r2SCAN+U+rVV10 predicts that NiFe2I8 (C2/m) has a nearest-neighbour Fe–I distance of 2.50 Å and a nearest-neighbour Ni–I distance of 2.78 Å.
r²SCAN predicts that Mo4AlRb5O16 (P1, No. 1) has a nearest-neighbour Mo–O distance of 1.70 Å, a nearest-neighbour Al–O distance of 1.73 Å and a nearest-neighbour Rb–O distance of 2.71 Å.
r2SCAN+rVV10 gives C15H12BF4N3O (P-1) a nearest-neighbour H–N distance of 1.03 Å, a nearest-neighbour C–H distance of 1.08 Å, a nearest-neighbour C–O distance of 1.25 Å, a nearest-neighbour C–N distance of 1.32 Å, a shortest C–C distance of 1.37 Å and a nearest-neighbour B–F distance of 1.39 Å.
r2SCAN+U predicts that K2MnP2O8 (P-3, No. 147) has a nearest-neighbour P–O distance of 1.52 Å, a nearest-neighbour Mn–O distance of 1.89 Å and a nearest-neighbour K–O distance of 2.68 Å.
r2SCAN+rVV10 predicts that UMnLi2Te4 (P2/m, No. 10) has a nearest-neighbour Mn–Te distance of 2.94 Å, a nearest-neighbour Li–Te distance of 2.95 Å and a nearest-neighbour U–Te distance of 3.02 Å.
r²SCAN gives Hg2YRbF8 (C2/m, No. 12) a nearest-neighbour Hg–F distance of 2.21 Å, a nearest-neighbour Y–F distance of 2.23 Å and a nearest-neighbour Rb–F distance of 2.71 Å.
r2SCAN+rVV10 predicts that SnPtF6 (C2/m, No. 12) has a nearest-neighbour Sn–F distance of 1.89 Å and a nearest-neighbour Pt–F distance of 1.99 Å.
r2SCAN+rVV10 predicts that Fr4RhO4 (C2/m) has a nearest-neighbour Rh–O distance of 1.91 Å and a nearest-neighbour Fr–O distance of 2.96 Å.
r2SCAN+rVV10 gives GaTe (C2/m) a shortest Ga–Ga distance of 2.42 Å and a nearest-neighbour Ga–Te distance of 2.68 Å.
r2SCAN+rVV10 gives CsPbGaSe3 (Cmcm) a nearest-neighbour Ga–Se distance of 2.37 Å, a nearest-neighbour Pb–Se distance of 3.02 Å and a nearest-neighbour Cs–Se distance of 3.64 Å.
r²SCAN predicts that Mg2Fe3Sn (R-3m) has a shortest Fe–Fe distance of 2.58 Å, a nearest-neighbour Fe–Sn distance of 2.62 Å and a nearest-neighbour Mg–Fe distance of 3.00 Å.
r²SCAN predicts that MnNi12Cu3 (P4/mmm) has a nearest-neighbour Ni–Cu distance of 2.47 Å, a shortest Ni–Ni distance of 2.47 Å and a nearest-neighbour Mn–Ni distance of 2.48 Å.
r²SCAN predicts that Al4Ir3Fe (I4/mmm, No. 139) has a nearest-neighbour Fe–Al distance of 2.53 Å and a nearest-neighbour Ir–Al distance of 2.53 Å.
r²SCAN predicts that Fe5Mn3 (Pmm2, No. 25) has a shortest Fe–Fe distance of 2.44 Å and a shortest Mn–Mn distance of 2.53 Å.
r²SCAN predicts that NiLaGe3 (Cmmm, No. 65) has a nearest-neighbour Ni–Ge distance of 2.37 Å and a nearest-neighbour La–Ge distance of 3.15 Å.
r2SCAN+U gives Ag5Ni2F12 (C2/m) a nearest-neighbour Ni–F distance of 1.98 Å and a nearest-neighbour Ag–F distance of 2.13 Å.
r²SCAN predicts that ZnFeMn4N2 (P-6m2, No. 187) has a nearest-neighbour Mn–N distance of 2.01 Å, a nearest-neighbour Mn–Fe distance of 2.62 Å and a nearest-neighbour Mn–Zn distance of 2.70 Å.
r²SCAN gives Sc12Co6Pd (Im-3) a shortest Co–Co distance of 2.14 Å, a nearest-neighbour Sc–Co distance of 2.47 Å and a nearest-neighbour Sc–Pd distance of 3.14 Å.
r²SCAN gives Au4Ag2Ba3 (C2/m, No. 12) a nearest-neighbour Ag–Au distance of 2.77 Å and a nearest-neighbour Ba–Au distance of 3.48 Å.
r²SCAN gives Cr2Mn3Ga (P4/mmm) a nearest-neighbour Cr–Mn distance of 2.62 Å and a nearest-neighbour Mn–Ga distance of 2.67 Å.
r²SCAN predicts that Au5Pd (Cmmm, No. 65) has a shortest Au–Au distance of 2.86 Å and a nearest-neighbour Pd–Au distance of 2.86 Å.
r²SCAN predicts that Ca2CuP2O8 (P-1, No. 2) has a nearest-neighbour P–O distance of 1.53 Å, a nearest-neighbour Cu–O distance of 1.94 Å and a nearest-neighbour Ca–O distance of 2.34 Å.
r2SCAN+U gives Mn7SmO12 (Im-3, No. 204) a nearest-neighbour Mn–O distance of 1.94 Å and a nearest-neighbour Sm–O distance of 2.62 Å.
r2SCAN+U predicts that V2InO6 (C2, No. 5) has a nearest-neighbour V–O distance of 1.80 Å and a nearest-neighbour In–O distance of 2.16 Å.
r²SCAN predicts that YK2F6 (P-62m, No. 189) has a nearest-neighbour Y–F distance of 2.26 Å and a nearest-neighbour K–F distance of 2.61 Å.
r2SCAN+rVV10 predicts that K3NdSm2Te6 (C2/m) has a nearest-neighbour Sm–Te distance of 3.15 Å, a nearest-neighbour Nd–Te distance of 3.18 Å and a nearest-neighbour K–Te distance of 3.47 Å.
r2SCAN+U predicts that Na4CaFe4P6O24 (C2, No. 5) has a nearest-neighbour P–O distance of 1.50 Å, a nearest-neighbour Fe–O distance of 1.95 Å, a nearest-neighbour Na–O distance of 2.24 Å and a nearest-neighbour Ca–O distance of 2.31 Å.
r2SCAN+rVV10 predicts that Tm2NCl3 (C2/m, No. 12) has a nearest-neighbour Tm–N distance of 2.19 Å and a nearest-neighbour Tm–Cl distance of 2.69 Å.
r2SCAN+U predicts that VP4O12 (P2_1, No. 4) has a nearest-neighbour P–O distance of 1.45 Å and a nearest-neighbour V–O distance of 1.83 Å.
r²SCAN gives Ti4Pd5Ag (P4/mmm) a nearest-neighbour Ti–Pd distance of 2.69 Å and a shortest Ag–Ag distance of 2.85 Å.
r²SCAN predicts that Zn2AgMg8 (Immm, No. 71) has a nearest-neighbour Mg–Zn distance of 2.81 Å, a nearest-neighbour Mg–Ag distance of 2.88 Å and a shortest Mg–Mg distance of 2.97 Å.
r²SCAN gives CoRhIr (Imm2) a nearest-neighbour Rh–Ir distance of 2.60 Å and a nearest-neighbour Co–Ir distance of 2.62 Å.